First-principles data

crystal; case; method; remark; diagonal component of the surface stress tensor along the 6.37 Å cell edge (tension positive) [N/m]; in-plane surface stress normal to the 6.37 Å lattice vector (positive = tensile) [N/m]; surface shear stress magnitude along the 6.37 Å cell vector [N/m]
unsupported w-GaN(0001) film (P6_3mc, 2 cation layers); 2×2 cell (35 Å²), adsorbed ion pairs at 3 per cell, F⁻ on the positive face, H⁺ on the negative face; r2SCAN+rVV10; not checked against measurements; 0.90; 0.90; 0.00